* MgNiIn [P2_1/m, #11]: r2SCAN absolute value of the nuclear quadrupole coupling constant of nickel 7.31 MHz, highest ν_NQR(Ni) 3.87 MHz, V_zz at the In nucleus -19.3 ×10²¹ V/m², asymmetry parameter of the electric field gradient at In 0.89, absolute value of the nuclear quadrupole coupling constant of indium 360 MHz, highest ν_NQR(In) 56.0 MHz
* Sc6Fe2Ag [Immm, #71]: r2SCAN magnetic moment 0.07 μ_B/atom
* NiRuAl2 [Fm-3m, #225]: r2SCAN DOS at E_F 0.40 per eV per atom
* La3Pd3Bi4 [I-43d]: r²SCAN+rVV10 average Bader volume of La 22.8 Å3, average Bader volume of Pd 22.3 Å3, average Bader volume of Bi 31.8 Å3
* Rb3Bi2NpSe6 [C2/m, #12]: r²SCAN+rVV10 number of electrons in occupied 4p states per Rb atom 6.0, normalized first moment of the occupied Rb 4p projected density of states about the VBM -11.55 eV, number of electrons in occupied 6s states per Bi atom 2.0, normalized first moment of the occupied Bi 6s projected density of states about the VBM -10.74 eV, number of electrons in occupied 6p states per Bi atom 2.2, number of electrons in occupied 6d states per Np atom 1.9
* BaLaCdTaO6 [Cm]: r²SCAN shifted to the HSE06 gap optical absorption edge at 1 μm⁻¹ (direct transitions only) 5.37 eV, calculated offset of the absorption onset above the band gap 0.09 eV, optical absorption edge at 10 μm⁻¹ (direct transitions only) 5.87 eV, direct optical absorption coefficient α at λ = 589 nm 0.00 per μm, photovoltaic efficiency limit of a 0.5 μm film from direct optical transitions 0.0 %
* VO(AsO4) [Cc, #9]: HSE06 calculated E_g (direct) 3.67 eV, calculated SOC-corrected band gap 3.67 eV
* C20H26MnN4O12S2 [P-1]: r²SCAN+rVV10 average Bader volume of N 13.7 Å3, average Bader volume of H 4.0 Å3, average Bader volume of Mn 10.4 Å3, average Bader volume of C 9.9 Å3, average Bader volume of O 17.1 Å3, average Bader volume of S 3.6 Å3
* Rb2NpI5Cl [I4mm, #107]: r²SCAN+rVV10 shifted to the HSE06 gap long-wavelength refractive index 1.99, optical permittivity ε_opt 3.95, real refractive index (589 nm) 2.16, long-wavelength birefringence 0.016, refractive-index anisotropy at 589 nm 0.025, optical absorption edge at 1 μm⁻¹ (direct transitions only) 2.25 eV
* BiMn2InO6 [R3, #146]: r²SCAN+U compression modulus 144 GPa
* Na2PuO4 [Pbam, #55]: r2SCAN magnetic moment 0.29 μ_B/atom
* Hf2Mo4Ga3C3 [C2/c, #15]: r2SCAN calculated SOC-corrected band gap 0.00 eV
* CsCaPuF6 [Imma, #74]: r²SCAN+U magnetic moment 0.56 μ_B/atom
* Pb(HF2)2 [Fddd, #70]: HSE06 calculated band gap E_g 6.70 eV
* Sc6InS4 [Cmcm, #63]: HSE06 calculated band gap E_g 0.00 eV
* YScO3 [Imma, #74]: r2SCAN elastic stiffness C44 84.3 GPa, elastic stiffness C55 47.9 GPa, elastic stiffness C66 82.2 GPa